DFT results

According to DFT-LDA, wurtzite AlN with Sr on 12.5% of the cation sites and Hf on 12.5% of the cation sites (stress-free, one quasi-random Al36Sr6Hf6N48 cell, single domain) (remark: the same calculation in r2SCAN+rVV10 missed its lab check) has a piezo coefficient d33 of 9.9 pm/V, a piezo coefficient d31 of -4.3 pm/V, a piezo coefficient d15 of -4.8 pm/V and a d33,f (clamped film, along c) of 6.02 pm/V.
At the r2SCAN meta-GGA level, Al-doped ferroelectric ZrO$_{2}$ (Pca21, 12.5% cation substitution, 3.12% of O sites vacant for charge compensation) with dopants filling adjacent (001) cation planes one after another (zero stress, Zr$_{28}$Al$_{4}$O$_{62}$ supercell, single domain, axis 1 ∥ long axis, axis 3 ∥ P (fluorite reference)) (remark: not checked against measurements; the polar phase is strongly distorted; uncertain, as one strain is very soft) shows a piezo coefficient d33 of -1.3 pm/V, a piezo coefficient d31 of -6.6 pm/V, a piezo coefficient d32 of -2.8 pm/V, a piezo coefficient d15 of -7.2 pm/V and a piezo coefficient d24 of 16.9 pm/V.
At the HSE06 hybrid DFT level, wurtzite GaN alloyed with Be and Ge at 12.5% and 12.5% of the cation sites, respectively (zero external stress, random alloy modelled by one Ga$_{36}$Be$_{6}$Ge$_{6}$N$_{48}$ SQS, no domain walls) (remark: the same calculation in r2SCAN+rVV10 missed its lab check) shows a piezo coefficient d33 of 2.0 pm/V, a piezo coefficient d31 of -1.1 pm/V, a piezo coefficient d15 of -2.3 pm/V and a d33,f (clamped film, along c) of 1.52 pm/V.
At the r2SCAN+rVV10 level, N/Cl anion-codoped Pca21 ZrO$_{2}$, N on 1.56% and Cl on 1.56% of the anion sublattice (zero stress, Zr$_{32}$O$_{62}$NCl supercell, single domain, axis 1 ∥ long axis, axis 3 ∥ P (fluorite reference)) (remark: not checked against measurements) shows a piezo coefficient d33 of -2.6 pm/V, a piezo coefficient d31 of -2.7 pm/V, a piezo coefficient d32 of -3.3 pm/V, a piezo coefficient d15 of -3.2 pm/V, a piezo coefficient d24 of 8.3 pm/V and a d33,f (clamped film, along c) of -4.46 pm/V.